First-principles data

Crystal; Symmetry; Method; Remark; Result
Ag2HgSiTe3Se; P1; r2SCAN+rVV10; -; bulk modulus 34 GPa
SmScSi; I4/mmm, No. 139; DFT (r2SCAN); 4f moments left out; "maximum local moment m_max 0.24 μ_B; magnetization 0.16 T; magnitude of the spin polarization at the Fermi level 42 %; magnetic energy difference ΔE = E_other − E_FM (lowest-energy other order) 13 meV per magnetic atom"
Ca2AsI; R-3m, No. 166; hybrid DFT (HSE06); -; computed band gap 2.19 eV
Sc3SnN; Pm-3m, No. 221; DFT (r2SCAN); -; "lowest principal value of ρ_e-ph at 300 K from the r2SCAN functional 33.52 μΩ-cm; resistivity ratio of the least conductive to the most conductive direction at the r2SCAN level 1.00; Ziman resistivity ρ_e-ph at T = 77 K (r²SCAN) 3.80 μΩ-cm; temperature coefficient of resistivity (TCR) due to electron-phonon scattering at 300 K, calculated with r2SCAN 0.395 % per K; r2SCAN Drude scattering time τ at 300 K 10.6 fs; ħω_p (r²SCAN) 3.71 eV"